First-principles data

monoclinic Cd₃Be₃SSe₅ in Cm | MACE-MPA-0 (machine-learned potential) | formation energy per atom: -0.65 eV/atom
tetragonal MoRh₂ in I4/mmm | TM | formation energy per atom: -0.14 eV/atom
trigonal MgAl₂GeO₆ in P-3m1 | rev-vdW-DF2 | formation energy per atom: -2.63 eV/atom
rhombohedral Ba₄Pd₄Li₃AuZn₄ in R3m | r2SCAN+SOC | formation energy per atom: -0.47 eV/atom
SnHg5S6 in P2/m | LAK (remark: doubtful: it includes the strain energy of another functional's geometry) | formation energy per atom: 0.02 eV/atom
monoclinic CrTa₂Se₄ in C2/m | r2SCAN meta-GGA (remark: doubtful: it includes the strain energy of another functional's geometry) | formation energy per atom: -0.82 eV/atom
MgCd2Sn2S5 in R-3m | HSE06 hybrid DFT | formation energy per atom: -0.69 eV/atom
monoclinic La₂YIn₃Se₆ in C2/m | DFT-LDA (remark: doubtful: it includes the strain energy of another functional's geometry) | formation energy per atom: -1.26 eV/atom
A15 Ti₃Ir | GGA-PBEsol | formation energy per atom: -0.59 eV/atom
cubic TaZrAl₄ in F-43m | r2SCAN meta-GGA | formation energy per atom: -0.42 eV/atom
trigonal HgPbSe in P3m1 | OFR2 | formation energy per atom: -0.31 eV/atom
hexagonal RhAl₃ in P6₃/mmc | DFT-LDA (remark: doubtful: it includes the strain energy of another functional's geometry) | formation energy per atom: -0.64 eV/atom
LaPtSbO6 in P312 | LAK (remark: doubtful: it includes the strain energy of another functional's geometry) | formation energy per atom: -2.11 eV/atom
trigonal Zr₂PdAuGa₂ in P3m1, P3m1 atomic arrangement with 25% mixed pairs | r2SCAN meta-GGA (remark: doubtful: it includes the strain energy of another functional's geometry) | formation energy per atom: -0.71 eV/atom
triclinic P₄SO₇ in P-1 | r2SCAN+D3(BJ) | formation energy per atom: -1.76 eV/atom
orthorhombic Ti₃Ru₅ in Cmmm | GGA-PBEsol | formation energy per atom: -0.41 eV/atom
tetragonal Sr₂RhZnN in P4/mmm | MS0 | formation energy per atom: -0.38 eV/atom
In6S2OSe6 in Imm2 | SCAN (remark: doubtful: it includes the strain energy of another functional's geometry) | formation energy per atom: -0.70 eV/atom
hexagonal In₂TeSe in P-6m2 | PBEsol+D3(BJ) (remark: doubtful: it includes the strain energy of another functional's geometry) | formation energy per atom: -0.29 eV/atom
trigonal Ti₃Ta₂AlC₂ in P3m1 | r2SCAN meta-GGA | formation energy per atom: -0.60 eV/atom
tetragonal Zr₂HfCu₃ in P4/mmm | HSE06 hybrid DFT (remark: doubtful: the cells may be in different spin or electronic states, so their differences needn't come from the stated change) | formation energy per atom: -0.04 eV/atom
tetragonal Y₃NiAg₂ in P4/mmm | HSE06 hybrid DFT (remark: doubtful: it includes the strain energy of another functional's geometry) | formation energy per atom: -0.35 eV/atom
tetragonal YSi₂ | r2SCAN+D3(BJ) | formation energy per atom: -0.62 eV/atom
tetragonal TaP in I4₁md | GGA-PBEsol | formation energy per atom: -1.02 eV/atom
Sr2CoPd3Ga4 in P-4m2 | DFT-LDA (remark: doubtful: it includes the strain energy of another functional's geometry) | formation energy per atom: -0.58 eV/atom
trigonal Ti₃W₃C₄ in P3m1 | HSE06 hybrid DFT | formation energy per atom: -0.23 eV/atom
Co3Pt2Fe3 in R-3m | r2SCAN+rVV10 (remark: doubtful: it includes the strain energy of another functional's geometry) | formation energy per atom: -0.11 eV/atom
monoclinic Ba₂LuScAu₂Te₆ in C2/m | DFT-LDA (remark: doubtful: it includes the strain energy of another functional's geometry) | formation energy per atom: -1.17 eV/atom
rhombohedral Mo₃Co₂Cu₃ in R32 | optB88-vdW (remark: doubtful: it includes the strain energy of another functional's geometry) | formation energy per atom: 0.33 eV/atom
monoclinic TaNbAsBi in Cm | LAK (remark: doubtful: it includes the strain energy of another functional's geometry) | formation energy per atom: 0.01 eV/atom
Nb3Ru2Mo2 in R-3m | RPA@r2SCAN | formation energy per atom: -0.04 eV/atom
orthorhombic V₂FeIr₃ in Cmmm | r2SCAN meta-GGA (remark: doubtful) | formation energy per atom: -0.48 eV/atom